DFT results

* single-layer antimonene/Zr(10-10): r2SCAN+rVV10 with HSE06 band edges (remark: the sheet didn't stay whole; this method failed a lab check: a barrier's change between two contacts, against spectra) n-type SBH 1.22 eV, p-type SBH 0.254 eV
* R-3m CdCN$_{2}$(01-12) on a P4/nmm WO$_{3}$(001) substrate: r2SCAN+rVV10 work of separation 0.417 J/m², minimum atom–atom distance between film and substrate 2.34 Å, interface dipole (ID) -1.10 eV